Simulation summary

When the 12 O atoms (those within 4 Å of the defect) at interstitial H (charge -1; as H on metal; nearest metals In at 1.9 Å, In at 2.0 Å, In at 2.8 Å, In at 3.0 Å and In at 3.3 Å) in amorphous In2O3 is calculated with DFT (r2SCAN) (remark: not checked against measurements; a learned potential made the glass; usually not the lowest form at this charge; without the cell's charged background, about 0.2 eV higher per unit of positive charge), the mean initial-state ΔEB(O 1s) relative to the same atoms with no defect is -0.12 eV.